CrGaRuV(1 1 0) surface (F-43m, no. 216) (film thickness 8.4 Å) was studied in WC (remark: doubtful: it includes the strain energy of another functional's geometry), where its surface energy equals 2.31 J m-2.

Au3Sc(0 0 1) surface (Pmmn, no. 59) (film thickness 14.9 Å) was studied in HSE06, where its workfunction equals 4.38 eV.

Within BLYP, a neutral missing Al atom (v_{Al}) (12-fold site) in Al5IrTi (P4/mmm, no. 123) (28-atom supercell, elemental reference states) (remark: doubtful: it includes the strain energy of another functional's geometry) is found to have a ΔE_f of 0.96 eV.

delta-Cr was studied in r2SCAN+rVV10, where its DOS within ~0.4 eV of E_F equals 0.698 states/eV per atom.